First-principles data

r2SCAN run on V5Pd7 [C2/m, no. 12], Pd_V^0 (next to 8 Pd and 4 V), 36-atom cell, V-rich growth conditions (remark: doubtful) finished: ΔEf = -0.93 eV
r2SCAN run on Ga5AlN4As2 [Cm, no. 8], V_Ga^0 (site 3 of 5), 36-site supercell, all Δμ = 0 relative to the elemental phases finished: ΔEf = 3.21 eV
r2SCAN run on Pt5Pd3 [P4/mmm, no. 123], V_Pd^0 (site 2 of 2), 32-atom cell, Pt-rich growth conditions finished: ΔEf = 0.99 eV
LDA run on Mg6In8Ga [R-3, no. 148], In_i^0, 30-site supercell, all Δμ = 0 relative to the elemental phases (remark: doubtful: it includes the strain energy of another functional's geometry) finished: ΔEf = 0.07 eV
r2SCAN run on RbLiCd3O4 [Cm, no. 8], Li_Cd^0 (site 3 of 3), 27-site supercell, all Δμ = 0 relative to the elemental phases (remark: doubtful) finished: ΔEf = 0.25 eV
r2SCAN+D3(BJ)-ATM run on BaPtBiO6 [P312, no. 149], Bi_i^0, 27-site supercell, all Δμ = 0 relative to the elemental phases finished: ΔEf = -3.27 eV
MS1 run on Ca3AuIn3Ge2 [P31m, no. 157], Au_In^0, 27-site supercell, all Δμ = 0 relative to the elemental phases (remark: doubtful: it includes the strain energy of another functional's geometry) finished: ΔEf = -0.18 eV
r2SCAN+SOC run on Zn6SeTe5 [Pm, no. 6], V_Zn^0 (site 2 of 6), 24-site supercell, all Δμ = 0 relative to the elemental phases (remark: doubtful: it includes the strain energy of another functional's geometry) finished: ΔEf = 2.49 eV
rev-vdW-DF2 run on Ge6STe5 [P1, no. 1], Li_i^0, 24-site supercell, all Δμ = 0 relative to the elemental phases (remark: doubtful: it includes the strain energy of another functional's geometry) finished: ΔEf = -0.07 eV
LDA run on graţianite (MnBi2S4), S_Mn^0 (site 1 of 2), 28-site supercell, all Δμ = 0 relative to the elemental phases (remark: not the ground state; doubtful: it includes the strain energy of another functional's geometry) finished: ΔEf = 1.00 eV
HSE06 run on Sc3Cu4Si2 [P-62m, no. 189], Cu_Si^0, 27-site supercell, all Δμ = 0 relative to the elemental phases (remark: doubtful: it includes the strain energy of another functional's geometry) finished: ΔEf = 2.00 eV
PBEsol run on Zr6C5 [C2/m, no. 12], V_C^0 (site 1 of 3), 33-atom cell, C-rich growth conditions finished: ΔEf = 2.25 eV
r2SCAN run on CsRbAgSb [P21/m, no. 11], V_Sb^0, 32-site supercell, all Δμ = 0 relative to the elemental phases finished: ΔEf = 3.21 eV
LDA run on PbCdSTe [Pmm2, no. 25], V_S^0 (next to 2 Cd and 4 Pb), 32-site supercell, all Δμ = 0 relative to the elemental phases (remark: doubtful: it includes the strain energy of another functional's geometry) finished: ΔEf = 1.67 eV
HSE06 run on rhodium triphosphide [Im-3, no. 204], Ar_i^0, 32-atom cell, Rh-rich growth conditions (remark: doubtful: it includes the strain energy of another functional's geometry) finished: ΔEf = 1.36 eV
PBEsol run on PbGe3 [P-4m2, no. 115], Ge_Pb^0, 32-atom cell, Ge-rich growth conditions finished: ΔEf = 0.15 eV
PBEsol run on Ba2ZrSnO6 [P4/mmm, no. 123], Sn_i^0, 30-site supercell, all Δμ = 0 relative to the elemental phases finished: ΔEf = 8.42 eV
PBEsol run on ScAlN2 [P2/m, no. 10], V_Al^0 (site 1 of 2), 48-site supercell, all Δμ = 0 relative to the elemental phases finished: ΔEf = 7.36 eV
PBEsol run on Sc2TiPt9 [P4/mmm, no. 123], V_Sc^0, 24-site supercell, all Δμ = 0 relative to the elemental phases finished: ΔEf = 5.42 eV
r2SCAN run on LaInAl [P31m, no. 157], In_Al^0 (next to 6 In and 3 La), 27-site supercell, all Δμ = 0 relative to the elemental phases finished: ΔEf = -0.12 eV
r2SCAN+D3(BJ) run on Y2ScGaN4 [C2/m, no. 12], V_Y^0, 32-site supercell, all Δμ = 0 relative to the elemental phases (remark: doubtful: it includes the strain energy of another functional's geometry) finished: ΔEf = 8.57 eV
r2SCAN+D4 run on bismuth thiobromide [P21/m, no. 11], V_S^0, 24-site supercell, all Δμ = 0 relative to the elemental phases finished: ΔEf = 1.68 eV
r2SCAN run on KSr2InBr6 [R3, no. 146], V_Sr^0 (site 1 of 2), 30-site supercell, all Δμ = 0 relative to the elemental phases finished: ΔEf = 5.11 eV
r2SCAN run on Nb3Mo5CN7 [Pm], neutral C-on-N antisite (site 3 of 7), 32-atom cell, from the pure elements finished: ΔEf = 0.94 eV